Calculated properties

We ran r2SCAN+rVV10 on C16H14MnN8 (space group P21/c) and found that its H 1s orbital occupancy per atom is 0.6 and its hydrogen 1s band centre (filled states only, valence band top at zero) is -6.42 eV.

When orthorhombic Sn$_{4}$AuRb$_{3}$ (space group Pmmn) is calculated with r2SCAN, the Sn 5p orbital occupancy per atom is 2.9 and the tin 5p band centre (filled states only, valence band top at zero) is -1.64 eV.

When triclinic Zn$_{3}$CoSc (space group P-1) is calculated with r2SCAN, the Sc 3d orbital occupancy per atom is 2.1, the DOS-weighted average of E − E$_{F}$ over occupied Sc 3d states is -1.95 eV, the Co 3d orbital occupancy per atom is 8.1, the DOS-weighted average of E − E$_{F}$ over occupied Co 3d states is -1.61 eV, the Zn 3d orbital occupancy per atom is 10 and the DOS-weighted average of E − E$_{F}$ over occupied Zn 3d states is -7.54 eV.

We ran r2SCAN on orthorhombic AlAg$_{2}$La$_{6}$ (space group Immm) and found that its Al 3p orbital occupancy per atom is 2.1 and its DOS-weighted average of E − E$_{F}$ over occupied Al 3p states is -1.39 eV.